Calculated properties

Ba2CoPdN (#123) by r2SCAN → mean density of states in a window of roughly ±0.4 eV centred on EF 0.452 states/eV per atom, ω_max(Γ) of the simulation cell 832.8 cm-1
MgCdHg3S5 (#160) by PBEsol (remark: without LO-TO splitting) → highest phonon wavenumber at q = 0 (without LO–TO splitting) 351 cm-1
Li2SOH2 (#31) by HSE06 → calculated E_gap 4.53 eV
NaInS2 (#156) by SOGGA → wavenumber of the lowest-lying optical phonon at the Brillouin zone centre (negative if imaginary) 90.11 cm-1, average ε∞ 5.525, direction-averaged n(0) 2.351
Bi2PS (#166) by HSE06 → wavenumber of the lowest-lying optical phonon at the Brillouin zone centre (negative if imaginary) -54.81 cm-1
CsInS2 (#15) by HSE06 → calculated direct band gap 3.571 eV
GaAl3As2Sb2 (P3m1), +1.12% shear strain between [0001] and [11-20] by r2SCAN → wavenumber of the lowest-lying optical phonon at the Brillouin zone centre (negative if imaginary) 45.06 cm-1
Na2ScBiS4 (P2/m) by HSE06 → average volume per atom 22.1 Å3/atom
Cs3Au2Br (Immm), at 3 GPa by LDA (remark: doubtful: it relaxed to a cell whose proportions differ from the given one's by over 8%) → average volume per atom 34.1 Å3/atom
Sr2LaFe3O9 (#164) by SOGGA → average volume per atom 10.9 Å3/atom
Ag4TiSe4 (#121) by PBEsol → average volume per atom 23.8 Å3/atom
CsBiN (C2/m), -1% biaxial strain in the (010) plane by r2SCAN+SOC → average volume per atom 37.2 Å3/atom